Calculated properties

r2SCAN+rVV10 run on zinc-blende InP [F-43m], Zn on In's site finished: minimum Zn–P interatomic distance in charge state -1 = 2.39 Å, Δr(Zn) from the lattice site, q = -1 = 0.02 Å